Simulation summary

## a-InGaZnO4 obtained at a quenching rate of 270 K ps⁻¹, O atom (bonded to 2 In and 2 Zn at 1.99 to 2.09 Å), quenched, defect-free, sample ID 3
LAK on r2SCAN geometries results
remark: such values missed their lab check; a learned potential made the glass
quadrupole coupling C_Q of ¹⁷O: -2.10 MHz